First-principles data

| Formula | Symmetry | System | Functional | Remark | E_vac − E_CBM [eV] | experiment |
|---|---|---|---|---|---|---|
| Cu₃O₁₆P₄Sn(1 0 1) surface | Pm, monoclinic | terminated by 2 O over O, from the bulk band edges | hybrid DFT (HSE06) | - | 7.01 | - |
| double perovskite AlO₆SbSr₂(1 0 0) surface | - | terminated by Sr₂O₂ over AlSbO₄, from the bulk band edges | DFT (r2SCAN) | - | 0.98 | - |
| Cu₂GaInS₄(1 0 1) surface | I4̄, tetragonal | terminated by Cu over S, from the bulk band edges | hybrid DFT (HSE06) | - | 4.21 | - |
| AgCu₂PS₄(0 1 0) surface | Pmn2₁, orthorhombic | terminated by 2 S over 2 Cu, from the bulk band edges | DFT (r2SCAN) | - | 3.76 | - |
| wurtzite BeO(101̄0) surface | - | terminated by BeO over BeO, from the bulk band edges | hybrid DFT (HSE06) | - | -1.22 | BeO (P63mc): electron affinity 1.5 eV |
| Bi₂OSr₄(1 0 1) surface | I4/mmm, tetragonal | terminated by SrO over Sr, from the bulk band edges | hybrid DFT (HSE06) | - | 0.88 | - |
| Hg2SnSiP4 | I-4 | (101) surface, ending in half a plane of P over Hg, from the bulk band edges | DFT (r2SCAN) | - | 4.86 | - |
| K₂P₂Pd(0 1 0) surface | Cmcm, orthorhombic | terminated by K over 2 P, from the bulk band edges | r²SCAN+rVV10 | The ionisation energy lies outside the usual range, so it may be wrong | 0.65 | - |
| CuF₆Mo(0 1 0) surface | P1̄, triclinic | terminated by F over F and F, from the bulk band edges | r²SCAN+U | - | 6.60 | - |
| CuO₃Ta(1 1 1̄) surface | C2/m, monoclinic | terminated by Cu over O, from the bulk band edges | DFT (r2SCAN) | - | 4.01 | - |
| O₅SrV₂(0 2 1) surface | Pmmn, orthorhombic | terminated by O over O and V, from the bulk band edges | r²SCAN+U | - | 3.98 | - |
| Ba2CoMoO6 | Fm-3m | (110) surface, ending in 2 O over Ba2CoMoO2, from the bulk band edges | hybrid DFT (HSE06) | - | 3.45 | - |
| Ba₃S₅Ti(1 1 0) surface | I4/mcm, tetragonal | terminated by Ba₂S₂ over Ba, from the bulk band edges | r²SCAN+rVV10 | - | 3.07 | - |
| PbP7 | P21/c | (011) surface, ending in P over Pb, from the bulk band edges | hybrid DFT (HSE06) | - | 3.44 | - |
| elpasolite BiCs₂F₆Na(1 0 0) surface | - | terminated by half a layer of Cs₂F₂ over NaBiF₄, from the bulk band edges | DFT (r2SCAN) | - | -0.17 | - |
| S₃Zr(0 1 0) surface | Cmcm, orthorhombic | terminated by 2 S over Zr, from the bulk band edges | r²SCAN+rVV10 | - | 4.86 | - |
| CaLaPS(101̄7) surface | R3m, rhombohedral | terminated by half a layer of Ca over P, from the bulk band edges | r²SCAN+rVV10 | - | 2.85 | - |
| BaBi2B4O10 | P21/c | (001) surface, ending in O over BO3, BiO, BaBi, O, B, 2 B, O, O, 2 O, 2 O, O, O, 2 B, B, O and BaBi2O, from the bulk band edges | hybrid DFT (HSE06) | - | 1.65 | - |
| orthorhombic CrVO4 | Cmcm | (112) surface, ending in 2 O over O, from the bulk band edges | hybrid DFT (HSE06) | - | 4.65 | - |
| N₆Zn(0 1 0) surface | P2₁/c, monoclinic | terminated by N over N, from the bulk band edges | hybrid DFT (HSE06) | - | 2.93 | - |
| Br₂Ca₃Cu₂O₄(0 0 1) surface | I4/mmm, tetragonal | terminated by Br over Ca, from the bulk band edges | r²SCAN+rVV10 | - | 5.52 | - |
| Cr₂MoO₉Sr₃(101̄1) surface | P3̄m1, trigonal | terminated by SrO over CrO₂, SrO and MoO₂, from the bulk band edges | hybrid DFT (HSE06) | - | 2.81 | - |
| C₃H₆KO₇P(0 0 1) surface | P2₁2₁2₁, orthorhombic | terminated by H over half a layer of H, O (out of CO), H, C (out of CO), half a layer of H and CP, from the bulk band edges | r²SCAN+rVV10 | - | 0.74 | - |
| BaCa₂MgO₈Si₂(101̄0) surface | P3̄, trigonal | terminated by half a layer of BaMg over O, from the bulk band edges | DFT (r2SCAN) | - | -1.09 | - |